Calculated properties

- monoclinic hafnium(IV) oxide, defect pair of a Ba-for-Hf substitution and a N-for-O substitution (Ba_Hf–N_O), defect charge +2, O site with CN = 3, C1 point symmetry: HSE06 at r2SCAN's lattice average distance between the defect N atom and 2 neighboring O atoms 1.340 angstrom
- bare TiN(100), C atom (in CO; bonded to O, and to Ti of the surface) of the adsorbed product of the step Ru(dmbd)(CO)3 → Ru(dmbd)(CO)2* + CO* (dmbd = 2,3-dimethylbutadiene), coverage 0.86 per nm²: RPBE ΔSCF on r2SCAN+rVV10 geometries (remark: not checked against measurements; the product may have lower forms) C 1s core-level shift (work function of the adsorbate-free surface added) with respect to C bound to O and Ru in gaseous Ru(dmbd)(CO)3 -4.41 eV